DFT results

[r²SCAN] TaC (Fm-3m, cubic), Br at a vacancy trap on the C sublattice, Br with 6 Ta and 12 C neighbors: closest Br-Ta contact = 2.54 Å, closest Br-C contact = 3.15 Å, off-center displacement of Br from the vacancy at the nearest ideal C site = 0.00 Å